DFT (r2SCAN) gives chalcopyrite CuGaS$_{2}$ an electronic permittivity by r2SCAN of 7.42. Measurements on CuGaS2 (I-42d) find an electronic permittivity of 6.15 (298 K).

DFT (r2SCAN) predicts that monoclinic O$_{9}$P$_{2}$Ti$_{2}$ (space group C2/m) has an electronic permittivity by r2SCAN of 4.20.

DFT (r2SCAN) gives tetragonal ordered Mg$_{0.5}$Cd$_{0.5}$Te$_{0.25}$Se$_{0.75}$ (space group P-4m2) an electronic permittivity by r2SCAN of 5.52.

DFT (r2SCAN) predicts that BiCdO2Cl (space group P21/m) has an electronic permittivity by r2SCAN of 4.43.

DFT (r2SCAN) gives rock-salt KBr (space group Fm-3m) an electronic permittivity by r2SCAN of 2.48. When it is measured, the electronic permittivity is 2.39 (298 K).

DFT (r2SCAN) gives Ag2InGaTe2Se2 (space group C2) an electronic permittivity by r2SCAN of 8.92.

DFT (r2SCAN) predicts that MgS (space group F-43m) has an electronic permittivity by r2SCAN of 3.77. In experiments on MgS (rock salt, Fm-3m), the electronic permittivity is 5.1.

DFT (r2SCAN) predicts that monoclinic Ca$_{2}$O$_{8}$Zr$_{3}$ (space group C2/m) has an electronic permittivity by r2SCAN of 3.73.

DFT (r2SCAN) predicts that La2MgTiO6 (space group P21/c) has an electronic permittivity by r2SCAN of 4.82.

DFT (r2SCAN) predicts that orthorhombic perovskite GaLaO$_{3}$ has an electronic permittivity by r2SCAN of 4.63.

DFT (r2SCAN) predicts that monoclinic O$_{4}$PbZr (space group P2/c) has an electronic permittivity by r2SCAN of 5.41.

DFT (r2SCAN) predicts that Cu2SiTe3 (space group Cc) has an electronic permittivity by r2SCAN of 14.43.

DFT (r2SCAN) gives zinc-blende GaAs (space group F-43m) an electronic permittivity by r2SCAN of 11.64. Experimentally, it has an electronic permittivity of 10.89 (cubic).